## polar orthorhombic (Pca21) Hf0.5Zr0.5O2 with Y on 3.12% of the cation sites and P on 3.12% of the cation sites, zero external stress, random alloy modelled by one Hf15Zr15YPO64 SQS
r²SCAN+rVV10 results
ECN of Y: 6.7
d_mean(Y), bond length: 2.265 Å
ECN of Hf: 6.6
d_mean(Hf), bond length: 2.124 Å
ECN of Zr: 6.6
d_mean(Zr), bond length: 2.141 Å

## polar orthorhombic (Pca21) Hf0.5Zr0.5O2 with Y on 6.25% of the cation sites and P on 6.25% of the cation sites, zero external stress, random alloy modelled by one Hf14Zr14Y2P2O64 SQS
r²SCAN+rVV10 results
ECN of Y: 6.3
d_mean(Y), bond length: 2.247 Å
ECN of Hf: 6.4
d_mean(Hf), bond length: 2.120 Å
ECN of Zr: 6.4
d_mean(Zr), bond length: 2.135 Å

## tetragonal HfO2:Y,V (P42/nmc, 6.25% Y and 6.25% V relative to all cations), zero external stress, random alloy modelled by one Hf28Y2V2O64 SQS
r²SCAN+rVV10 results
remark: the tetragonal cell is distorted, and is tetragonal only on average
ECN of Y: 7.5
d_mean(Y), bond length: 2.304 Å
ECN of Hf: 6.5
d_mean(Hf), bond length: 2.127 Å
ECN of V: 4.0
d_mean(V), bond length: 1.743 Å

## orthorhombic antipolar HfO2 (space group No. 61, Pbca) containing yttrium on 6.25% and niobium on 6.25% of its cation sites, on a (001) polar-phase template at 0% epitaxial strain, in its own energetically favored orientation, one Hf28Y2Nb2O64 quasirandom configuration
r²SCAN+rVV10 results
ECN of Y: 6.8
d_mean(Y), bond length: 2.258 Å
ECN of Hf: 6.8
d_mean(Hf), bond length: 2.133 Å
ECN of Nb: 6.7
d_mean(Nb), bond length: 2.052 Å

## polar orthorhombic (Pca21) Hf0.5Zr0.5O2 with Y on 6.25% of the cation sites and Ta on 6.25% of the cation sites, clamped to the polar phase's (001) plane at -2% biaxial strain, in its own lowest orientation, one quasi-random Hf14Zr14Y2Ta2O64 cell
r²SCAN+rVV10 results
ECN of Y: 6.7
d_mean(Y), bond length: 2.256 Å
ECN of Hf: 6.7
d_mean(Hf), bond length: 2.131 Å
ECN of Zr: 6.7
d_mean(Zr), bond length: 2.144 Å